Calculated properties

When interstitial O impurity at a Σ17 asymmetric high-angle grain boundary in bcc Mo (61.9°, (1 $\bar{5}$ 5)/($\bar{7}$ $\bar{1}$ 1)) (position 57 in the MLIP stability order of 60 sites (most stable = 1), coverage of 0.71 solute atoms per nm²) is calculated with DFT (PBEsol) (remark: not checked against measurements), the E$_{seg}$ relative to the most stable site in bulk Mo (negative if bound) is -0.56 eV.